DFT results

compound & symmetry & theory & elastic shear modulus [GPa] & tensile modulus [GPa] \\
\hline
Y₆MnBi₂ intermetallic & #189 & r2SCAN & 34 & 85 \\
Ru3Rh4 & I4/mmm & r2SCAN & 187 & 466 \\
CaCo2Ge2 & I4/mmm & r2SCAN & 68 & 162 \\
strontium nickel oxide SrNi₄O₈ & #166 & r²SCAN+U+rVV10 & 54 & 137 \\